DFT results

Calculations on cubic Cd2RbCsF6 (#225) with revPBE+D3 (remark: doubtful: the cell and its end members may not have kept one structure) yield an energy of mixing from CsCdF3 and RbCdF3 in the Pm-3m structure of 2.075 meV/atom.